DFT results

A neutral Sb vacancy (5-fold site) in Sr2CaPd4Sb3 in P-4m2, no. 115 (pure-element reservoirs, 30-atom supercell) was studied in PET-OMat-S (machine-learned potential), where its formation energy equals 2.40 eV.
A neutral H vacancy in Sr4N2HBr in R-3m, no. 166 (pure-element reservoirs, 32-atom supercell) was studied in r2SCAN meta-GGA, where its formation energy equals 1.17 eV.
Neutral O at an interstitial site in Ta8W in I4/mmm, no. 139 (27-atom simulation cell, W-rich chemical potentials) was studied in r2SCAN meta-GGA, where its formation energy equals -3.19 eV.
Neutral antisite Au on the Pt sublattice in Mg4Pt2PdAu in R-3m, no. 166 (pure-element reservoirs, 32-atom supercell) was studied in TM (remark: doubtful: it includes the strain energy of another functional's geometry), where its formation energy equals 0.47 eV.
Within DFT-LDA, a neutral Cu vacancy (site 1 of 3) in PtPd4Cu3 in Pmma, no. 51 (pure-element reservoirs, 32-atom supercell) (remark: doubtful: it includes the strain energy of another functional's geometry) is found to have a formation energy of 2.03 eV.
Within HSE06 hybrid DFT, a neutral K interstitial in KAlS2 in C2 (32-atom cell, from the pure elements) (remark: doubtful: it includes the strain energy of another functional's geometry) is found to have a formation energy of 0.73 eV.
A neutral Ru vacancy in ZrRu2Sn in P4/mmm (32-atom cell, from the pure elements) was studied in vdW-DF3-opt1, where its formation energy equals 1.36 eV.
A neutral Cr vacancy in CrCo2Zn2 in I4/mmm, no. 139 (pure-element reservoirs, 25-atom supercell) was studied in r2SCAN meta-GGA, where its formation energy equals 2.20 eV.
Neutral H at an interstitial site in Cs2AgCl3 in Pnma, no. 62 (pure-element reservoirs, 48-atom supercell) was studied in DFT (PBEsol), where its formation energy equals 1.41 eV.
A neutral Pd vacancy (site 3 of 3) in Pt4Pd5In4 in P-1 (26-atom cell, from the pure elements) was studied in r2SCAN meta-GGA, where its formation energy equals 1.05 eV.
Within mBEEF, a neutral Co vacancy (4-fold site) in FeCo6P4 in P-6m2 (33-atom cell, from the pure elements) (remark: not the ground state; doubtful: it includes the strain energy of another functional's geometry) is found to have a formation energy of 1.18 eV.
A neutral native Lu interstitial in YLuS3 in Cmcm, no. 63 (pure-element reservoirs, 30-atom supercell) was studied in PET-MAD-S 1.6+D3(BJ) (machine-learned potential), where its formation energy equals 1.87 eV.
Within PET-OMat-S (machine-learned potential), neutral antisite In on the Sc sublattice (site 2 of 4) in Sc4In3N7 in Imm2, no. 44 (pure-element reservoirs, 28-atom supercell) is found to have a formation energy of 4.28 eV.
Within r2SCAN meta-GGA, a neutral Cu vacancy (site 3 of 3) in TiCu7Al5 in C2, no. 5 (pure-element reservoirs, 26-atom supercell) is found to have a formation energy of 1.29 eV.
Within r2SCAN meta-GGA, a neutral Zn-on-Pt antisite (3-fold site) in Sr3Pt4Zn4 in Immm (33-atom cell, from the pure elements) is found to have a formation energy of 1.07 eV.
A neutral C vacancy (site 2 of 6) in Ta3MoSi2C6 in P3m1, no. 156 (pure-element reservoirs, 48-atom supercell) was studied in HSE06 hybrid DFT (remark: doubtful: it includes the strain energy of another functional's geometry), where its formation energy equals 0.98 eV.
Neutral O at an interstitial site in HfZr4C5 in C2/m, no. 12 (pure-element reservoirs, 30-atom supercell) was studied in vdW-DF2 (remark: doubtful: it includes the strain energy of another functional's geometry), where its formation energy equals 0.91 eV.
Within PET-OMat-S (machine-learned potential), a neutral Pd vacancy in ScPdCu in Cmcm, no. 63 (pure-element reservoirs, 36-atom supercell) is found to have a formation energy of 2.16 eV.
Within r2SCAN+D4, a neutral Cd vacancy (next to 4 Se) in Cd4Se3Te in Amm2, no. 38 (pure-element reservoirs, 32-atom supercell) (remark: doubtful: it includes the strain energy of another functional's geometry) is found to have a formation energy of 3.72 eV.
A neutral Al vacancy (2-fold site) in SrNi2Al9 in P6/mmm (24-atom cell, from the pure elements) was studied in rSCAN (remark: doubtful: it includes the strain energy of another functional's geometry), where its formation energy equals 0.91 eV.
A neutral Cd vacancy in cubic perovskite CsCdCl3 (pure-element reservoirs, 40-atom supercell) was studied in DFT (PBEsol), where its formation energy equals 4.55 eV.
A neutral Ru vacancy (next to 2 Nb and 6 Ti) in Ti3Ta2NbRu6 in P4mm, no. 99 (pure-element reservoirs, 24-atom supercell) was studied in DFT (PBEsol), where its formation energy equals 1.91 eV.
Within HSE06 hybrid DFT, neutral antisite Pd on the Ag sublattice in La2Pd3AgP4 in P-4m2, no. 115 (pure-element reservoirs, 40-atom supercell) (remark: doubtful: it includes the strain energy of another functional's geometry) is found to have a formation energy of -1.22 eV.
Within PET-OMat-S (machine-learned potential), neutral antisite Mg on the Al sublattice in Mg3Pd4Al2 in P-3m1, no. 164 (pure-element reservoirs, 36-atom supercell) is found to have a formation energy of 0.27 eV.
Within DFT (PBEsol), neutral antisite Ge on the Cu sublattice in CaCoCuGe2 in I-4m2, no. 119 (pure-element reservoirs, 25-atom supercell) is found to have a formation energy of 0.72 eV.
A neutral Mn-on-La antisite in LaMnO3 in Pnma (40-atom cell, from the pure elements) was studied in r2SCAN+rVV10 (remark: doubtful), where its formation energy equals 5.51 eV.
Within r2SCAN meta-GGA, a neutral O vacancy (site 3 of 4) in LaTi2AlO6 in Pmc21 (40-atom cell, from the pure elements) is found to have a formation energy of 6.35 eV.
Within SevenNet-0 (machine-learned potential), neutral antisite Rh on the Mo sublattice in MoRh2 in Cmcm, no. 63 (36-atom simulation cell, Rh-rich chemical potentials) is found to have a formation energy of -0.15 eV.
Within r2SCAN+D3(BJ), a neutral Pt vacancy (next to 2 Ag and 8 Pt) in Pt8Ag in I4/mmm (27-atom cell, Pt-rich) (remark: doubtful: it includes the strain energy of another functional's geometry) is found to have a formation energy of 1.20 eV.
Within HSE06 hybrid DFT, a neutral Ni vacancy (site 2 of 3) in Ni5Ga6 in C2/m (33-atom cell, Ni-rich) (remark: doubtful: it includes the strain energy of another functional's geometry) is found to have a formation energy of 0.76 eV.
A neutral Hf vacancy in Hf2TiTaN in P4/mmm (40-atom cell, from the pure elements) was studied in WC (remark: doubtful: it includes the strain energy of another functional's geometry), where its formation energy equals 4.45 eV.
Neutral antisite Mg on the Se sublattice in a sheet of CaMgP2Se6 (pure-element reservoirs, 30-atom supercell) was studied in DFT (PBEsol), where its formation energy equals 1.71 eV.